DFT results

DFT-r2SCAN run on Cu4SnP10 (R3m) finished: nearest neighbours (P–P) = 2.18 Å, nearest neighbours (Cu–P) = 2.23 Å, nearest neighbours (Sn–P) = 2.74 Å
DFT-r2SCAN run on Li3OsCl8 (C222) finished: nearest neighbours (Os–Cl) = 2.29 Å, nearest neighbours (Li–Cl) = 2.30 Å
r²SCAN+rVV10 run on RbHgCdBr5 (C2/c) finished: nearest neighbours (Hg–Br) = 2.63 Å, nearest neighbours (Cd–Br) = 2.68 Å, nearest neighbours (Rb–Br) = 3.36 Å
DFT-r2SCAN run on YPdSi (Imm2) finished: nearest neighbours (Pd–Si) = 2.50 Å, nearest neighbours (Y–Pd) = 2.91 Å, nearest neighbours (Y–Si) = 2.95 Å
r²SCAN+U run on Li4MnPtO6 (C2) finished: nearest neighbours (Mn–O) = 1.91 Å, nearest neighbours (Pt–O) = 2.02 Å, nearest neighbours (Li–O) = 2.05 Å
DFT-r2SCAN run on YMg2Pd3 (P4/mmm) finished: nearest neighbours (Mg–Pd) = 2.78 Å, nearest neighbours (Y–Pd) = 2.97 Å
DFT-r2SCAN run on YAu2ZnGa (I-4m2) finished: nearest neighbours (Au–Ga) = 2.64 Å, nearest neighbours (Au–Zn) = 2.64 Å, nearest neighbours (Y–Au) = 3.11 Å
DFT-r2SCAN run on VRhPd (Cmcm) finished: nearest neighbours (V–Rh) = 2.62 Å, nearest neighbours (Pd–Pd) = 2.64 Å